Calculated properties

ωB97X-D3(BJ) predicts that the reactant adduct in the vapor-phase ligand-exchange step CuCl + AlH(CH<sub>3</sub>)<sub>2</sub> → CuH + Al(CH<sub>3</sub>)<sub>2</sub>Cl (spin multiplicity 1) has a distance between the Al and Cl atoms that become bonded in the reaction of 2.36 Å and a MBO(Al–Cl) for the bond formed during the reaction of 0.57.
PBE0-D3(BJ) gives gaseous AlCl2(OMe) a coordination bond length Al-Cl, central atom to ligand of 2.079 Å, a coordination bond length Al-O, central atom to ligand of 1.665 Å, an intrinsic atomic orbital (IAO) charge of the central Al atom of 1.20 e and a Bader charge of the central Al atom of 2.45 e.
ωB97X-D3(BJ) gives the gas-phase reaction Al(CH3CH(CH3)O)(CH3)2 + SiCl(OSiH3)3 → Al(CH3)2Cl + Si(OSiH3)3(OCH(CH3)2) (second reactant: a molecular model of a chloride; surface modeled: silica) a newly formed Al–Cl bond distance in product 1 of 2.11 Å, a Mayer's bond order for the new aluminum-chlorine bond in the first-listed product of 1.14, a Hirshfeld charge of Al in the first product of 0.58 e, an interatomic distance R(Si-O) of the newly created bond in the second product of 1.62 Å, a Mayer bond index for the Si-O bond formed in the second product of 1.22 and a q(Si) (Hirshfeld, reaction site, second product) of 0.60 e.
ωB97X-D3(BJ) gives gaseous AlCl2(Me-amd) (name: dichloro(N,N'-dimethylacetamidinato)aluminium) a distance between the central Al atom and a coordinating Cl atom of 2.107 Å, a distance between the central Al atom and a coordinating N atom of 1.899 Å, an angle Cl-Al-Cl of 115 deg, a Cl–Al–N valence angle of 116 deg and an angle N-Al-N of 70 deg.